[r²SCAN+rVV10] Ca4Zr3O10 in the Ruddlesden-Popper structure, epitaxial (001) film, -2% in-plane biaxial strain, P21/c symmetry (remark: not checked against measurements; the Ruddlesden-Popper cell can't hold tilts that may lower it): O character of the VBM = 0.95, CBM Zr fraction = 0.80, CBM Ca fraction = 0.11, CBM O fraction = 0.09
[r²SCAN+rVV10] BaTiO3 perovskite, 2 Ba replaced by K and 2 Ti replaced by Nb, 8 formula units, single stress-free SQS cell, Cm (remark: not checked against measurements): O character of the VBM = 0.99, CBM Nb fraction = 0.43, CBM Ti fraction = 0.42, CBM O fraction = 0.13
[r²SCAN+rVV10] (111)-oriented BaTiO3/CaTiO3 perovskite superlattice, alternating 3 and 1 cation planes, zero stress, space group P1 (remark: not checked against measurements): O character of the VBM = 0.99, CBM Ti fraction = 0.95